PBEsol ΔSCF on r²SCAN+rVV10 geometries run on OH-terminated m-HfO2(-111) (terminal OH: 2.3 nm⁻², bridging OH: 2.3 nm⁻²), surface Hf atom (bonded to 6 O, and to Cl of the adsorbate; 1.9 Å below the adsorbate-free surface's top heavy atom; one of 3 alike) beside reacted GeCl4 (split into Cl3Ge (on Hf and O) and Cl (on Hf)), adsorption density 0.76 nm⁻² (remark: its lab check passed, but had no case like this; its calibration, in a metal, may not carry over; other products may be lower; less sure for a transition metal in a compound) finished: Hf 4f7/2 BE (vs. E_vac of the adsorbate-free surface, one-point calibration to experiment) = 21.04 eV
r²SCAN+rVV10 run on amorphous TiSi2O6, one Ar atom, at one cell's bottleneck, in a ring of 3 Ti, 3 Si and 6 O atoms, centred 2.11 Å from the nearest atom of the undisturbed glass, closest contact Ar to O 2.64 Å, at the transition state (remark: a learned potential made the glass) finished: Bader effective charge of argon = -0.02 e, maximum host-atom displacement = 0.59 Å, strain energy of the glass network = 0.64 eV
HSE06 ΔSCF on r²SCAN+rVV10 geometries run on bare monoclinic-phase ZrO2 (001) substrate, C atom (in C2H5O; bonded to 2 H, O and C) of reacted EtOH (split into C2H5O (on Zr) and H (on O)), adsorption density 0.93 nm⁻² (remark: not checked against measurements; the surface is metastable, as it has a lower form; other products may be lower) finished: C 1s core-level shift (CLS) vs. gas-phase EtOH C bonded to 2 H, O and C = -0.70 eV
r²SCAN run on amorphous Zn2SiO4 with one added Mg atom, for q = +2, averaged over cells with only the lowest-energy site of each counted (remark: a learned potential made the glass) finished: net atomic charge of Mg from Bader analysis = 1.77 e, total magnetization = 0.0 Bohr magnetons
r²SCAN+rVV10//rev-vdW-DF2 run on reaction Co(iPr-dad)2* → Co(iPr-dad)* + iPr-dad* on Co/Si-terminated CoSi(100) precovered with 2.6 CH3 per nm², 1.56 nm² cell, iPr-dad: 1,4-diisopropyl-1,4-diazabutadiene (remark: the same calculation in rev-vdW-DF2 missed its lab check on clean surfaces' barriers; the energy of spin polarization is rev-vdW-DF2's; the program warned about an electronic state; no saddle, and the path may rise further; the slab's lower magnetic state isn't used; may be off by tenths of an eV, from the treatment of spin) finished: energy barrier of the proposed pathway from the adsorbed reactant = 2.02 eV
ωB97X-D3(BJ) run on an intermediate of the gas-phase ligand exchange MoO2F2 + Al(N(CH3)2)3 → MoO2(N(CH3)2)F + Al(N(CH3)2)2F, singlet, with both the old and the new bonds finished: molybdenum–fluorine distance for the bond that the reaction cleaves = 2.21 Å, Mayer bond order of the reaction's scissile Mo–F bond = 0.29, aluminum–nitrogen distance for the bond that the reaction cleaves = 1.99 Å, Mayer bond order of the reaction's scissile Al–N bond = 0.53, separation of the molybdenum and nitrogen atoms between which the reaction forms a bond = 2.08 Å, Mayer bond index of the Mo-N bond that the reaction creates = 0.70
r²SCAN on HSE06 geometries run on 4H-SiC (P6_3mc), interstitial oxygen atom neighboring beryllium on the silicon site, 4H polytype, charge -1, spin 1/2, on the quasi-cubic site of Si, about Cs symmetry, nucleus: C with 4 Si at 1.86 to 1.90 Å, 2.83 Å from the atom with the most spin, mean of 2 alike finished: Voronoi atomic spin population ρ = 0.028 electrons
HSE06 run on interstitial O near the interfaces of HfO2 on an interfacial SiO2 layer on Si(110), 1.6 Å into the amorphous HfO2 from interface 3, the second interface of SiO2 with HfO2, bonded to 2 Hf + 1 O at charge 0, bonded to 3 Hf at charge -2 (remark: one site in one model; one charge is only metastable; the defect moves or rebonds away from this site; this method missed its lab check; includes rebonding) finished: mass-weighted distortion ΔQ (0/-2) = 14.2 amu^½ Å
r²SCAN+rVV10//rev-vdW-DF2 run on Al(CH3)2Cl adsorbate on Al/Ni-terminated NiAl(110) with a preadsorbed iPr-dad density of 1.2 nm⁻², 1.64 nm² cell, iPr-dad: 1,4-diisopropyl-1,4-diazabutadiene (remark: the same calculation in rev-vdW-DF2 missed its lab check on clean surfaces; the clean surface's cell may differ in width) finished: coverage-induced change in adsorption energy from the clean surface (positive if weaker) = -0.24 eV
HSE06 run on V_C near the interface in SiO2/4H-SiC model 3, with SiO2 on both polar faces, z = 0.7 Å on the 4H-SiC side of interface 2 (C-face (000-1) 4H-SiC against SiO2), bonded to 4 Si atoms (remark: one site in one model; the defect moves or rebonds away from this site; includes a wider rearrangement of the stack; not converged with the cell's size; this method missed its lab check) finished: Et − Ev (+2/0), 4H-SiC = 1.05 eV, +2/0 transition level below the CBM of 4H-SiC = 2.09 eV, Fermi level above the amorphous SiO2 VBM at which charge states +2 and 0 have equal formation energy = 3.69 eV, separation between the amorphous SiO2 conduction-band edge and the +2/0 trap level, EC − Et = 3.78 eV
ωB97M-V/C-PCM//B3LYP-D4 run on the aqueous cleavage of the Si-O bond of Si(OSiH3)2(O⁻)-OSiH3 (a cluster model of SiO2 in an alkali) by HF2⁻, 3 further explicit waters, etchant at 1 mol/L, associative path (remark: this method missed its lab check; the change with temperature is unreliable; continuum solvation is poor at so high a charge) finished: log10 of the Eyring rate constant per bond (s⁻¹) at 80 °C and 1 M etchant = 5.4
r²SCAN-D4//ωB97X-D3(BJ) run on gas-phase dissociative electron attachment e⁻ + Al(OH)(Me-amd)2 → Al(Me-amd)2 + OH⁻, Me-amd: N,N'-dimethylacetamidinato (remark: not checked against measurements) finished: thermochemical reaction threshold ΔE(0 K) = 3.82 eV
PBEsol on HSE06 geometries run on rutile SnO2 (P4_2/mnm), nitrogen on the oxygen site neighboring nitrogen on the oxygen site, charge +2, spin 1, about C1 symmetry, nucleus: Sn with 5 O at 2.01 to 2.08 Å and 1 N at 2.24 Å, 2.93 Å from the atom with the most spin finished: Voronoi atomic spin population ρ = 0.048 electrons
B2GP-PLYP-D3(BJ)//ωB97X-D3(BJ) run on gas-phase dissociative ionization e⁻ + CuF(hfac) → CuF⁺ + hfac + 2 e⁻, hfac: hexafluoroacetylacetonato (remark: not checked against measurements) finished: thermochemical reaction threshold ΔE(0 K) = 13.87 eV
HSE06 on r²SCAN geometries run on amorphous indium gallium oxide with an atomic In:Ga ratio of 3:1, In atom (bonded to 5 O; 3.83 Å from the defect) at an O vacancy (charge +2; the missing O was bonded to 3 In and 1 Ga; nearest metals Ga at 2.0 Å, In at 2.3 Å, In at 2.7 Å, In at 2.8 Å and In at 3.1 Å) (remark: such values missed their lab check, which had only other elements; a learned potential made the glass) finished: ¹¹⁵In quadrupolar coupling constant C_Q = -284 MHz
PBEsol on HSE06 geometries run on alpha-Al2O3 (R-3c), fluorine on the oxygen site neighboring calcium on the aluminum site, charge +1, spin 1/2, about C1 symmetry, nucleus: O with 3 Al at 1.86 to 1.95 Å, 1 O at 2.12 Å and 1 Ca at 2.13 Å, 2.12 Å from the atom with the most spin finished: ¹⁷O hyperfine coupling (Axx + Ayy + Azz)/3 = -45.5 MHz, electron–nuclear dipolar coupling constant T for ¹⁷O (A∥ = A_iso + 2T) = -58.6 MHz, CQ(¹⁷O) = -4.76 MHz, Voronoi atomic spin population ρ = 0.362 electrons
r²SCAN molecular dynamics run on pristine IrO2(110), recoil ejection of O from the surface, T = 0 K, cell area A = 1.20 nm², E_recoil = 5.914 eV, outward and ⊥ surface, outermost O bound to 2 substrate Ir atoms, single trajectory finished: maximum attractive force on the departing O atom = 4.79 eV/Å, O rise at F_max = 0.45 Å, exit angle relative to the surface normal as the oxygen breaks free = 2 degrees, kinetic energy of the outgoing oxygen atom transverse to the surface normal as it comes free = 0.00 eV, slab kinetic energy as the O atom clears the surface = 0.09 eV, Δr_max of the slab atoms as the ejected O comes clear = 0.15 Å
r²SCAN run on zinc-blende SiGe (F-43m), B on Ge's site next to a vacancy of Si, an ordered alloy, charge -1, C3v symmetry, local vibrational mode: the 3rd highest of 3, 2-fold degenerate, in a phonon gap (remark: its lab check passed, but had no case like this; the ground state's spin is unsure; a nearby empty level may soften the modes too much; another spin is lower in r2SCAN) finished: harmonic vibrational wavenumber = 272 cm^-1, harmonic vibrational frequency (64-site supercell, single k-point) = 272 cm^-1, harmonic vibrational frequency with the defect's ¹¹B replaced by ¹⁰B = 274 cm^-1
RPBE on r²SCAN geometries run on Pd2Si (P-62m), platinum diffusion via vacancies, substitutional on the Pd site, paired with V_Pd (remark: not checked against measurements) finished: solute–vacancy binding energy (positive = attractive) = 0.08 eV
DD-RSH-CAM run on rhombohedral BaTiO3, calcium on the titanium site finished: shortest Ca–O bond length, q = 0 = 2.22 Å, calcium displacement from the lattice site in the 0 charge state = 0.16 Å, shortest Ca–O bond length, q = -2 = 2.24 Å, calcium displacement from the lattice site in the -2 charge state = 0.14 Å
harmonic transition-state theory on rev-vdW-DF2 run on dissociation of adsorbed PH into adsorbed H and P on Cu(111) (remark: this method missed its lab check on barriers) finished: log10(k1/s⁻¹), forward step, T = 200 °C = 9.2, log10(k1/s⁻¹), forward step, T = 300 °C = 9.9, log10(k1/s⁻¹), forward step, T = 400 °C = 10.4, lg(k_rev/s⁻¹) at 300 °C, site-normalised, unit coverages = 9.3
PBEsol on r²SCAN geometries run on Ti2AlC (P63/mmc), W migration by the vacancy mechanism, starting from W on Al's site and a vacancy of Al, whose lowest pair has W moved to Ti's site (remark: the same calculation in r2SCAN missed its lab check) finished: diffusion activation energy at constant vacancy concentration = 0.75 eV
r²SCAN run on ordered AlSb0.125As0.875 (F-43m), lead on the aluminum site, ordered alloy, 16e site, CN = 4 (As), mean bond 2.48 Å finished: QTAIM charge of the Pb atom with the defect in the +1 charge state = 0.62 e, QTAIM charge of the Pb atom with the defect in the 0 charge state = 0.61 e, QTAIM charge of the Pb atom with the defect in the -1 charge state = 0.60 e
ωB97M-V/C-PCM//B3LYP-D4 run on aqueous cleavage of the Ge-Si bond of Ge(OH)2-Si on an edge of a ten-atom cage cut from silicon and capped with H, as on a (100) face, with Si elsewhere (a cluster model of SiGe) by water, +3 explicit H2O, pure H2O, direct, no adduct (remark: this method missed its lab check; the change with temperature is unreliable; rough, as its top isn't a saddle; ωB97M-V's barriers for Ge and SiGe are far above those from measured etch rates) finished: log10(k_Eyring/s⁻¹) per bond at 80 °C in pure water = -9.1, log10(k_Eyring/s⁻¹) per bond at 160 °C in pure water = -6.8
r²SCAN run on β-Si3N4, interstitial hydrogen atom neighboring a missing nitrogen atom, at the N site with 3 Si neighbors (average distance 1.73 Å), spin moment 1 μB in the +1 charge state and 0 μB in the 0 charge state, with the +1 charge state in a metastable structure (remark: one charge is never the lowest (negative U); from an extrapolated curve; such values missed their lab check) finished: E_rel (q = +1, from the q = 0 geometry) = 1.30 eV, mean number of phonons emitted (Huang–Rhys factor) on relaxing in charge state +1 from the charge 0 geometry = 34
RPBE run on diffusion of the pair of substitutional Al and a vacancy on Si sites along the (114)[1-10] symmetric tilt grain boundary in C11b MoSi2 (remark: not checked against measurements) finished: migration energy along [1-10] = 2.03 eV, migration energy along [22-1] = 3.22 eV, lowest-direction migration energy relative to bulk = 1.48 eV, migration barrier in the easiest direction minus the bulk's, plus the segregation energy = -0.82 eV
PBEsol ΔSCF on r²SCAN+rVV10 geometries run on hydroxylated w-ZnO(0001) with a bridging OH coverage of 5.6 nm⁻², surface Zn atom (bonded to 3 O, and to O of the adsorbate; 1.5 Å below the adsorbate-free surface's top heavy atom) beside the adsorbed product of the step O-Sn(iPr)(NMe2)2* + H2O → O-Sn(iPr)(NMe2)(OH)* + HNMe2 (earlier: Sn(iPr)(NMe2)3 binds at O-H and loses NMe2 as HNMe2), adsorption density 0.92 nm⁻² (remark: its lab check passed, but had no case like this; the slab has an unscreened polarization field; the slab's own field lowers the top's lines by roughly 0.2 eV against the substrate's; the product may have lower forms) finished: ΔEB(Zn 2p3/2) relative to the substrate line = -0.10 eV
r²SCAN+rVV10 run on antipolar orthorhombic Pbca Hf0.5Zr0.5O2 with a zinc cation fraction of 3.12% and a compensating oxygen-vacancy concentration of 1.56% of O sites, epitaxial constraint: polar phase (001), biaxial strain -2%, orientation of lowest energy for this phase, 1 SQS, Zr16Hf15ZnO63 finished: unit-cell volume per cation site = 33.26 Å3, average in-plane stress (positive = tensile, negative = compressive) = -0.2 GPa
PBEsol run on Mg-W co-doped Pbcn Hf0.5Zr0.5O2 (3.12 cat.% Mg, 3.12 cat.% W), unstressed, disorder represented by a single Hf15Zr15MgWO64 quasirandom cell (remark: not checked against measurements) finished: smallest pseudocubic lattice constant = 4.930 Å, intermediate pseudo-cubic cell parameter = 5.194 Å, maximum pseudocubic lattice parameter = 5.692 Å
r²SCAN ΔSCF on r²SCAN+rVV10 geometries run on Si(100)-(2×1):H,OH with one of each on every dimer and all OH along the same edge of the row, N atom (in a molecule with no bond to the surface; bonded to H, C and N; donating an H bond to O) of intact adsorbed 1,2,4-triazole, adsorption density 0.85 nm⁻² (remark: the surface is metastable, as it has a lower form) finished: N 1s BE (vs. E_vac of the adsorbate-free surface, one-point calibration to experiment) = 405.91 eV
LAK on r²SCAN+rVV10 geometries run on 2H-WSe2 (P63/mmc) with Hf on 4.17% of the W sites (6.7×10²⁰ cm⁻³), bulk layered crystal, periodic array of neutral dopants, at the undoped r2SCAN+rVV10 lattice, no spin-orbit coupling (remark: the same calculation in HSE06 missed its lab check) finished: theoretical band-gap change ΔEg for jellium hole doping of the pure host to the same carrier concentration = 0.001 eV
TASK on r²SCAN geometries run on ZnO (P63mc) with Ge on 2.08% of the Zn sites (8.8×10²⁰ cm⁻³), periodic array of neutral dopants, at the undoped r2SCAN lattice, site symmetry 3m, no spin-orbit coupling (remark: not checked against measurements) finished: carrier group velocity at the Fermi surface divided by that of the pristine host band, corrected for the array's zone folding = 1, band-unfolding weight on the Fermi surface = 91 %, site-projected band weight on Ge (Fermi surface) = 3.2 %, contribution of the replaced host atom to the band at the Fermi surface before doping = 0.9 %